* amorphous HfO2 with 6.7 OH per nm², reaction O-H* + HfCpCl3 → O-Hf(C5H5)Cl2* + HCl (HfCpCl3 = trichloro(cyclopentadienyl)hafnium) at a full inhibitor layer of butanethiol (bound by BuSH + OH* → C4H9S* + H2O; 3.3 per nm²), less one molecule per cell,, 1.19 nm² cell, gas at 10 Pa: transition-state theory on r²SCAN+rVV10 (remark: not checked against measurements; one patch of a glass that a learned potential made; with estimated vibrations) decadic logarithm of the rate constant for release of the gaseous product from the surface in s⁻¹ at 250 °C 12.2, log10 of the reaction probability per surface collision at 250 °C -0.1
* model SiOCH: methylated a-SiO2, 2.8 Si-CH3 nm⁻², 1.4 OH nm⁻², reaction CoCp(CO)2 → Co(C5H5)(CO)* + CO (CoCp(CO)2 = dicarbonyl(cyclopentadienyl)cobalt) at a full inhibitor layer of acetic acid (bound by AcOH + OH* → C2H3O2* + H2O; 0.7 per nm²), 1.45 nm² slab cell, gas phase at 10 Pa: transition-state theory on HSE06-D3(BJ)//r²SCAN+rVV10 (remark: not checked against measurements; one patch of a glass that a learned potential made; the slab may have a lower form; with estimated vibrations) decadic logarithm of the rate constant for release of the gaseous product from the surface in s⁻¹ at 250 °C 12.8
* Si(100)-(2×1), with one H on each dimer atom, reaction [C4H9O3P]H* + Ru(EtCp)2 → [C4H9O3P]Ru(EtCp)* + EtCpH (Ru(EtCp)2 = bis(ethylcyclopentadienyl)ruthenium) at a full inhibitor layer of butylphosphonic acid (bound by BuPO3H2 + H* → PC4H10O3* + H2; 5.1 per nm²), less one molecule per cell,, 1.18 nm² cell, gas at 10 Pa: transition-state theory on HSE06-D3(BJ)//r²SCAN+rVV10 (remark: not checked against measurements; with estimated vibrations) decadic logarithm of the rate constant for release of the gaseous product from the surface in s⁻¹ at 250 °C 12.9
* a-Si3N4 with an areal density of 4.3 per nm² for NH2 and 4.3 per nm² for NH, reaction C8H18O3P* + H2O → OctPO3H2 + OH* at a full inhibitor layer of octylphosphonic acid (bound by OctPO3H2 + NH2* → PC8H18O3* + NH3; 4.3 per nm²), 1.16 nm² slab cell, gas phase at 10 Pa: transition-state theory on r²SCAN+rVV10 (remark: this method missed its lab check on layers' densities and losses; its edge-sharing tetrahedra may be unusually reactive; one patch of a glass that a learned potential made; the slab has a lower form) decadic logarithm of the rate constant for release of the gaseous product from the surface in s⁻¹ at 250 °C 3.3, log10 of the reaction probability per surface collision at 250 °C -13.6